{"compound": "SnPbMg2Se4", "space_group": "P2/m", "method": "TASK", "remark": "doubtful", "electron effective mass [m0]": 0.30}
{"compound": "K2PdS2", "space_group": "Cmc21", "method": "TPSS", "remark": "doubtful", "hole conductivity effective mass (directional harmonic mean) [m0]": 1.636}
{"compound": "In2AlGa3Cd2", "space_group": "C2/m", "method": "DFT (PBEsol)", "density of states within about 0.2 eV of the Fermi energy [states/eV per atom]": 0.379}
{"compound": "Al3Ru2Nb", "space_group": "P4/mmm", "method": "MS-PBEl", "mean atomic volume [Å^3/atom]": 14.5}